Computed values

At the PBE0-D3(BJ)//ωB97X-D3(BJ) level, the gas-phase DEA reaction IrF2Cl2 + e⁻ → IrFCl2⁻ + F (remark: not checked against measurements) shows a reaction threshold energy from thermochemistry at 0 K of 0.22 eV. At the r2SCAN-D4//ωB97X-D3(BJ) level, the gas-phase ion-pair formation e⁻ + BeBr2 → BeBr⁺ + Br⁻ + e⁻ (remark: not checked against measurements) shows a reaction threshold energy from thermochemistry at 0 K of 10.03 eV. At the B2GP-PLYP-D3(BJ)//ωB97X-D3(BJ) level, the gas-phase dissociative electron attachment e⁻ + Sn(OtBu)2 → Sn(OtBu) + OtBu⁻ (remark: not checked against measurements) shows a reaction threshold energy from thermochemistry at 0 K of 1.85 eV. According to B2GP-PLYP-D3(BJ)//ωB97X-D3(BJ), the gas-phase dissociative ionization e⁻ + SiH3(OSiMe3) → SiH2(OSiMe3)⁺ + H + 2 e⁻ (remark: not checked against measurements) has a reaction threshold energy from thermochemistry at 0 K of 10.46 eV. According to ωB97M-V//ωB97X-D3(BJ), the gas-phase dissociative ionization e⁻ + AlCpH → AlCp + H⁺ + 2 e⁻ (remark: not checked against measurements) has a reaction threshold energy from thermochemistry at 0 K of 14.49 eV. At the r2SCAN-D4//ωB97X-D3(BJ) level, the gas-phase ion-pair formation e⁻ + Sn(allyl)Cl3 → Sn(allyl)Cl2⁺ (rearranged) + Cl⁻ + e⁻ (remark: not checked against measurements) shows a reaction threshold energy from thermochemistry at 0 K of 7.29 eV. At the B2GP-PLYP-D3(BJ)//ωB97X-D3(BJ) level, the gas-phase dissociative electron attachment e⁻ + AlHMeCl → AlHCl + CH3⁻ (remark: not checked against measurements) shows a reaction threshold energy from thermochemistry at 0 K of 3.50 eV. According to B2GP-PLYP-D3(BJ)//ωB97X-D3(BJ), the gas-phase dissociative electron attachment e⁻ + Mo(NCMe) → Mo⁻ + MeCN (NCMe: acetonitrile) (remark: not checked against measurements) has a reaction threshold energy from thermochemistry at 0 K of 0.16 eV. According to r2SCAN-D4//ωB97X-D3(BJ), the gas-phase ion-pair formation e⁻ + AlCl(NMe2) → Al(NMe2)⁺ + Cl⁻ + e⁻ (remark: not checked against measurements) has a reaction threshold energy from thermochemistry at 0 K of 7.76 eV. At the PBE0-D3(BJ)//ωB97X-D3(BJ) level, the gas-phase ion-pair formation e⁻ + SnH2F2 → SnH2F⁺ + F⁻ + e⁻ (remark: not checked against measurements) shows a reaction threshold energy from thermochemistry at 0 K of 9.76 eV. According to ωB97M-V//ωB97X-D3(BJ), the gas-phase dissociative ionization e⁻ + ZnMe(StBu) → ZnMe + StBu⁺ (rearranged) + 2 e⁻ (remark: not checked against measurements) has a reaction threshold energy from thermochemistry at 0 K of 9.80 eV. According to PBE0-D3(BJ)//ωB97X-D3(BJ), the gas-phase dissociative ionization e⁻ + As(O)H → AsO + H⁺ + 2 e⁻ (remark: not checked against measurements) has a reaction threshold energy from thermochemistry at 0 K of 16.05 eV.